Calculated properties

AgAuCd4Li2 in R3m was studied in revPBE, where its electronic DOS in a window of about ±0.4 eV centered on the Fermi energy equals 0.310 states/eV per atom. Within GGA-PBE, the (100) surface of MgCoO2 in Pmn21 (6.6 Å film) (remark: not the ground state) is found to have a magnetization M of 0.75 μB/atom. A neutral O vacancy defect (site 3 of 4) in BaO6SrTi2 in Pm (periodic cell with 30 atoms) was studied in GGA-PBE (remark: doubtful: the moment doesn't fit the electron count, so bands are partly filled on this k-mesh), where its net μ_spin per cell equals 0.841 Bohr magnetons and its maximum spin magnetic moment on a single atom equals 0.114 Bohr magnetons. Ga2Ge2O7(0 0 1) in C2/c (13.9 Å thick) was studied in GGA-PBE, where its mean nearest-neighbour distance equals 1.779 angstrom, its height difference between the highest and lowest nuclei in the film equals 12.51 angstrom and its minimum atomic pair distance r_min equals 1.730 angstrom. A neutral Sn-on-Ge antisite (site 1 of 2) in GeN4SiSn in Pm (relative to the pure elements, supercell of 28 atoms) was studied in GGA-PBE, where its formation enthalpy equals 1.15 eV. Within PBE+D3(BJ), CuH2Li(1 1 0) in I-42d (7.5 Å thick) is found to have a valence band maximum below the vacuum level of 4.21 eV. B1 HK(0 0 1) (11.2 Å thick) was studied in optB88-vdW, where its surface energy equals 0.25 J/m2. The (110) surface of TiGeSi in F222 (8.4 Å film) was studied in optB88-vdW, where its WF equals 4.25 eV. The (010) surface of Al2B3P5 in Cm (3.4 Å film) was studied in HSE06@PBE, where its valence band maximum below the vacuum level equals 6.11 eV. Within LDA, Cl substituting for O in Cu2O in Cmme (under +2.4% of biaxial strain in the (110) plane, 1 in 8) is found to have a theoretical widest DOS gap near the Fermi level E_F of 0.331 eV and a theoretical E_gap (HOMO-LUMO) of 0.000 eV. As measured, undoped Cu2O (cuprite, Pn-3m) has a band gap of 2.0 eV. GeRh2Si(1 0 0) in Pmn21 (8.0 Å thick) was studied in GGA-PBE, where its WF equals 4.68 eV. Within GGA-PBEsol, O substituting for N (site 6 of 8) in Ge3Si3N8 in Pm (12.5% O) is found to have an a-axis lattice constant of 7.726 angstrom, a unit-cell edge length b of 3.022 angstrom, a unit-cell edge length c of 7.910 angstrom, a doped-site bond distance d_avg, averaged over the 3 nearest neighbours of 1.912 angstrom and a volume change per atom of 1.351 %. C3Hf4N in Pm-3m was studied in GGA-PBE, where its volume equals 12.4 Å^3/atom. Within rev-vdW-DF2, a neutral Bi vacancy defect (site 2 of 3) in Bi3GeScTe7 in P3m1 (periodic cell with 36 atoms) (remark: doubtful: the moment doesn't fit the electron count, so bands are partly filled on this k-mesh) is found to have a net μ_spin per cell of 0.585 Bohr magnetons and a maximum spin magnetic moment on a single atom of 0.052 Bohr magnetons. Within WC, the (111) surface of Mn3Ge in Pm-3m (8.3 Å film) is found to have an electronic DOS in a window of about ±0.2 eV centered on the Fermi energy of 1.190 states/eV per atom, a spin polarization near the Fermi level of 2.18 % and a maximum spin magnetic moment on a single atom of 2.300 Bohr magnetons. Within GGA-PBE, a neutral O vacancy in delafossite PdCoO2 in R-3m (28-atom cell) is found to have an average nearest-neighbor outward relaxation at the defect site of -0.097 angstrom and a largest host-atom relaxation distance of 0.201 angstrom. Within GGA-PBEsol, a (001) slab of Co2Rh (thickness ≈ 12 Å, indexed as {110} in the underlying cubic cell, Fe substituted for the outermost Co) is found to have an electronic DOS in a window of about ±0.2 eV centered on the Fermi energy of 1.592 states/eV per atom, a spin polarization near the Fermi level of -37.90 % and a maximum spin magnetic moment on a single atom of 2.878 Bohr magnetons. Within optB88-vdW, STi(11-20) in P-6m2 (9.8 Å thick) is found to have a WF of 3.97 eV. AuIn3Sn(0 1 0) in Cm (5.2 Å thick) was studied in WC, where its electronic DOS in a window of about ±0.2 eV centered on the Fermi energy equals 0.429 states/eV per atom. Within revPBE, AsFeLi in P4/nmm is found to have an electronic DOS in a window of about ±0.2 eV centered on the Fermi energy of 0.602 states/eV per atom, a spin polarization near the Fermi level of -52.66 % and a maximum spin magnetic moment on a single atom of 0.496 Bohr magnetons. Within PBE+D3(BJ), Be2I3Br in Cm is found to have a ΔH_f of -0.89 eV atom⁻¹. wurtzite AsGa(10-10) (3.5 Å thick) was studied in GGA-PBE, where its mean nearest-neighbour distance equals 2.457 angstrom, its height difference between the highest and lowest nuclei in the film equals 1.860 angstrom and its minimum atomic pair distance r_min equals 2.457 angstrom. Within optB88-vdW, CuHf2Pt(1 1 0) in P4/mmm (7.0 Å thick) is found to have an electronic DOS in a window of about ±0.2 eV centered on the Fermi energy of 1.089 states/eV per atom. Within rSCAN, ReS2SnTe2 in Imm2 (remark: doubtful: it includes the strain energy of another functional's geometry) is found to have a ΔH_f of -0.27 eV atom⁻¹. zinc-blende CHf(1 1 0) in F-43m (3.5 Å thick) was studied in GGA-PBE, where its theoretical energy band gap equals 0.64 eV. Within LDA, a 2D slab of Pt2Se6Sn in C2/m (2-layer stack) is found to have an electron affinity of 4.95 eV. Within MACE-MPA-0 (machine-learned potential), the (111) surface of Cu in Fm-3m (16.5 Å film) is found to have a surface energy of 1.23 J/m2. In experiments on Cu (Fm-3m), the mean surface energy is 1.65 J/m² (solid-vapour). CrMo3N4(11-20) in P-6m2 (7.0 Å thick) was studied in LDA (remark: doubtful), where its electronic DOS in a window of about ±0.2 eV centered on the Fermi energy equals 0.589 states/eV per atom. CdSiNSb in P3m1 was studied in SevenNet-0 (machine-learned potential), where its ΔH_f equals 0.05 eV atom⁻¹. Sc at the Hf position in Hf2O6PbSr in I-42m (substitution level 1/8) was studied in GGA-PBEsol, where its a-axis lattice constant equals 5.721 angstrom, its unit-cell edge length c equals 8.276 angstrom, its doped-site bond distance d_avg, averaged over the 6 nearest neighbours equals 2.090 angstrom and its volume change per atom equals -0.550 %. Within r²SCAN+D3(BJ), I6SbY in R3 is found to have an a-axis lattice constant of 7.510 angstrom, a unit-cell edge length c of 20.82 angstrom, a mass density of 4.764 g/cm3, a mean nearest-neighbour distance of 3.026 angstrom and an average interlayer spacing of 6.938 angstrom. Within r²SCAN, MoN2W(10-10) in P-3m1 (7.3 Å thick) is found to have a surface energy of 2.17 J/m2.